First-principles data

crystal	space group	theory	ν of the strongest IR band [cm^-1]	intensity of the strongest infrared line [km/mol]	total intensity of the IR-active modes [km/mol]	frequency of the highest polar LO mode [cm^-1]	experiment
ZrNb3O6	R-3	r²SCAN	640	5057	12382	775	-
Mg2HgS3	Fdd2	r²SCAN	351	339	2227	402	-
Nd4MnOSe6	P63mc	r2SCAN and PBEsol+U	381	1431	5660	406	-
BaTeO3	P21/c	r²SCAN	690	654	2500	789	-
AuOF	R-3	r²SCAN	664	162	635	682	-
pyrite-type MgTe2	-	r2SCAN+rVV10 and r2SCAN	210	483	857	255	-
HoAsO4	I41/amd	r²SCAN	794	1627	3872	940	-
hexagonal LaBr3	-	r2SCAN+rVV10 and r2SCAN	120	232	565	189	-
Ag2HfS3	Cmce	r²SCAN	190	825	3021	340	-
Cu2In2O5	Pna21	r2SCAN and HSE06	460	1172	4858	648	-
Co2B2O5	P-1	r2SCAN+U and HSE06	1380	2294	7509	1545	-
Ba2NiPtO6	P-3m1	r2SCAN+U	502	1664	4839	628	-
CuB2S4O16	P-1	r2SCAN and HSE06	1012	4066	18215	1421	-
BaCa2Ge3O9	P-1	r²SCAN	773	1009	8166	880	-
B1 AlN	-	r²SCAN	466	2793	2793	904	AlN (hexagonal, P63mc): zone-centre LO phonon 890 cm⁻¹ (single crystal, A1, infrared spectroscopy)
KBaFeO3	Cmce	r2SCAN+U and HSE06	586	723	3282	783	-